DFT results

Cu$_3$Mg$_4$Ge in C2/m / DFT (r2SCAN) / electronic density of states near the Fermi level (within about 0.4 eV): 0.270 states/eV per atom
Pt$_4$SrBaGeSb$_3$ in I2$_1$2$_1$2$_1$ / DFT (r2SCAN) / electronic density of states near the Fermi level (within about 0.4 eV): 0.455 states/eV per atom
Y2ZrPd9 in P4/mmm / rev-vdW-DF2 / electronic density of states near the Fermi level (within about 0.4 eV): 0.448 states/eV per atom
Ba2Ir2SO3 in Pm / DFT (r2SCAN) / electronic density of states near the Fermi level (within about 0.4 eV): 0.345 states/eV per atom
Al$_5$Mo in P6$_3$22 / N12 / electronic density of states near the Fermi level (within about 0.4 eV): 0.207 states/eV per atom
Rh$_2$ZrSc in Fm-3m, substitutional hafnium impurity at the zirconium site, 1 in every 8 substituted / DFT (PBEsol) / electronic density of states near the Fermi level (within about 0.4 eV): 0.756 states/eV per atom
Cu$_7$Co in I4/mmm, neutral copper-site vacancy (site 1 of 3), calculated in a cell of 32 atoms / DFT (r2SCAN) / electronic density of states near the Fermi level (within about 0.4 eV): 0.382 states/eV per atom / total spin moment per cell: 0.073 μ_B / maximum atom-resolved spin moment: 1.881 μ_B
AlRu$_6$Zr$_5$ in Immm, neutral ruthenium antisite on the zirconium site (site 3 of 3), calculated in a cell of 24 atoms / DFT (PBEsol) / electronic density of states near the Fermi level (within about 0.4 eV): 0.524 states/eV per atom
Zr$_6$Hf$_3$N in Cmc2$_1$ / HSE03 / electronic density of states near the Fermi level (within about 0.4 eV): 0.596 states/eV per atom
V2AlN in P63/mmc / hybrid DFT (HSE06) / electronic density of states near the Fermi level (within about 0.4 eV): 0.503 states/eV per atom
Ta7Nb9 in Pm-3m, neutral Ta vacancy (site 1 of 3), 32-atom cell / DFT (r2SCAN) / electronic density of states near the Fermi level (within about 0.4 eV): 1.156 states/eV per atom
PdNi5 in P-3m1, Pt substituting for Ni (site 3 of 3), 5% Pt / OFR2 / electronic density of states near the Fermi level (within about 0.4 eV): 1.344 states/eV per atom / spin polarisation of the electronic states near the Fermi level: -66.50 % / total spin moment per cell: 14.45 μ_B / maximum atom-resolved spin moment: 0.757 μ_B